Computed values

1. aqueous-phase [Co(C5H7O2)(H2O)4]+, octahedral, quartet, ligand bound by 2 carbonyl O; ligand, in any protonation state: acetylacetonate: ωB97M-V/SMD//B3LYP-D4 with no outer waters lowest Wiberg bond order from Co to the ligand's carbonyl O 0.21, highest Wiberg bond order from Co to the ligand's carbonyl O 0.22, lowest Co–OH2 Wiberg bond index 0.14, maximum Co–OH₂ Wiberg bond index 0.15
2. HfAl (space group Cmcm), Hf self-interstitial: r2SCAN + transition-state theory with r2SCAN vibrations (remark: this method missed its lab check on diffusion in compounds; its lowest form is Hf on Al's site plus Al interstitial) log10 D_d ∥ c (defect diffusivity in cm²/s, T = 300 °C) -14.4
3. IrF5/IrSi(011), Si-terminated, axes b < a < c: detailed balance with unit sticking on optB88-vdW//rev-vdW-DF2 (remark: the same calculation in rev-vdW-DF2 missed its lab check on binding energies; some starts fell apart, so it may be short-lived) log10(k_des/s⁻¹) at 200 °C -43.0, log10(k_des/s⁻¹) at 300 °C -32.3, log10(k_des/s⁻¹) at 400 °C -24.8
4. ZrO2 (space group Pca2_1), Ru in an interstitial position: DD-RSH-CAM (remark: this charge state isn't settled) r_min(Ru–O), charge state q = +5 1.88 Å, r_min(Ru–O), charge state q = +4 1.88 Å, r_min(Ru–O), charge state q = +3 1.94 Å, r_min(Ru–O), charge state q = +2 2.02 Å, r_min(Ru–O), charge state q = 0 2.02 Å, r_min(Ru–O), charge state q = -2 1.99 Å
5. breaking of the Si-N bond of the SiN_x model cluster Si(NH2)3-NH2 by the H3PO4/H3O⁺ pair in water, microsolvated by 3 additional H2O, c(preassociated etchant) = 1 mol/L, associative path: ωB97M-V/SMD//B3LYP-D4 (remark: this method missed its lab check) electronic energy ΔE of the product complex referenced to the free reactants -281.4 kJ/mol
6. TaN (space group P-6m2), dissolved Mo, rich limits set by the pure elements or spontaneous vacancies, ignoring other compounds: optB86b-vdW on r2SCAN geometries (remark: not checked against measurements; a lower, disordered structure isn't counted; this route is in doubt) activation energy for interstitial diffusion at equilibrium under Ta-rich conditions, referenced to the most stable site 13.88 eV, activation energy for interstitial diffusion at equilibrium under N-rich conditions, referenced to the most stable site 16.55 eV
7. 4H-SiC (space group P63mc), Hg on Si's site, in its lowest form at each charge: DFT (r2SCAN) (remark: not checked against measurements) V_rel (q = 0) 11.0 Å^3, slope of the defect formation energy versus biaxial strain in the (001) plane (tensile positive) for charge state 0 -213 meV/%, strain coefficient of the formation energy for uniaxial stress along [100], tension positive, charge state q = 0 -85 meV/%
8. Y single atom + 21.8° 5/7 tilt GB (B-B bonds) in free-standing h-BN monolayer, adsorbed from below: r2SCAN+rVV10 (remark: this method missed its lab check) height above the mid-plane of the sheet -1.89 Å
9. TiSi(101) surface (space group Pnma), outer planes as cut: Ti/Ti/TiSi/Si at depths of 0.0/0.4/1.4/1.8 Å, axes: 6.5 × 3.6 × 5.0 Å: rev-vdW-DF2 (remark: not checked against measurements) surface energy (at mid-range chemical potentials) 3.07 J/m², surface energy (Si-poor limit) 2.95 J/m², surface energy (Si-rich limit) 3.19 J/m²
10. fluorinated wurtzite ZnO(10-10), with 11.9 F per nm², reaction Zn* + 2 F* + 2 H2(g) → Zn vacancy + ZnH2(g) + 2 HF(g) at a top Zn atom (originally bonded to 4 F and 1 O), 1.34 nm² cell: rev-vdW-DF2//r2SCAN+rVV10 (remark: r2SCAN+rVV10 missed its lab check on which materials etch; the surface is metastable, as it has a lower form) energy change of the overall reaction per etched atom 3.20 eV
11. NO(ads) on Ru(10-15): optB88-vdW//rev-vdW-DF2 (remark: the same calculation in rev-vdW-DF2 missed its lab check) ΔE_ads (negative for stable adsorption) -3.13 eV, formation energy w.r.t. NH3(g) + H2O(g) + H2(g) 0.97 eV
12. W (space group Im-3m), freestanding 0.63-nm-thick (100)-oriented thin film, 4-atomic-layer film with current flowing along [001] at 300 K: RPBE on rescaled r2SCAN geometries (remark: not checked against measurements; functionals differ widely on its moments) width-normalized ballistic conductance at ΔE_F = -0.2 eV 8.81 G₀/nm, width-normalized ballistic conductance at ΔE_F = -0.1 eV 8.61 G₀/nm, width-normalized ballistic conductance at ΔE_F = +0.1 eV 8.60 G₀/nm, width-normalized ballistic conductance at ΔE_F = +0.2 eV 8.26 G₀/nm
13. AlN in the flat-layer P6_3/mmc-type hexagonal structure (planarity imposed), with Ca on 4.17% and V on 2.08% of cation sites, no applied stress, one SQS realization with cell contents Al45Ca2VN48: HSE06 on r2SCAN+rVV10 geometries (remark: not checked against measurements) E_VBM − E_VBM(wurtzite), aligned at the anions 0.70 eV, shift of the conduction band minimum from its wurtzite-phase value, referenced to the anions -0.14 eV
14. lone platinum (Pt) atom on free-standing monolayer h-BN with an isolated B vacancy, lattice stretched 2% in both in-plane directions, at its adsorption site: r2SCAN+rVV10 Bader charge on the Pt atom 0.79 e, site-projected moment of Pt (Hirshfeld scheme) 0.57 μ_B, total spin magnetic moment 1 μ_B, nearest-neighbour Pt–N distance 1.91 Å
15. one added water molecule (whole or as two hydroxyls) in amorphous Ga-Zn oxide (Ga:Zn = 2:1), at a site beside a void where it rests at charge 0 as a whole molecule, with O bonded to Zn at 2.14 Å, Fermi level at the conduction band minimum, against water vapour: DFT (r2SCAN) (remark: a learned potential made the glass; not checked against measurements, and a related check on crystals missed; without dispersion; one site in one model) formation energy at charge 0 -0.84 eV
16. GaN(0001) with 0.75 F per top-layer Ga atom, surface Ga atom (bonded to 3 N and 2 F; 1.8 Å below the surface's top heavy atom; one of 3 alike): r2SCAN on r2SCAN+rVV10 geometries (remark: the slab has an unscreened polarization field) Bader charge on Ga in the ground state 1.75 e, Bader charge of Ga with the core hole (hole charge included) 2.04 e